First-principles data

| crystal | space group | system | method | result |
|---|---|---|---|---|
| rhodium aluminide (RhAl) | Pm-3m, #221 | antimony-on-rhodium substitution (Sb$_\text{Rh}$) | DFT-r2SCAN | Sb Bader charge -0.99 e; magnetic moment on the Sb atom 0 Bohr magnetons; relaxation volume ΔV$_{rel}$ 13.5 Å3; shortest Sb-Al interatomic distance 2.72 angstrom; shortest Sb-Rh interatomic distance 2.98 angstrom |
| aluminum antimonide (AlSb) | F-43m, #216 | Sb_Al at the (111) intrinsic stacking fault, charge state 0 | r2SCAN (VASP) | Bader charge of Sb at the site nearest the fault plane 0.2 e; d$_{min}$(Sb–Sb) at the site nearest the fault plane 2.954 angstrom; Sb off-site displacement (site nearest the fault plane) 0.04 angstrom; Q$_{Bader}$(Sb), far from the fault 0.2 e; d$_{min}$(Sb–Sb) far from the fault 2.949 angstrom; distance of the Sb atom from its ideal site in the bulk-like region far from the fault 0.01 angstrom |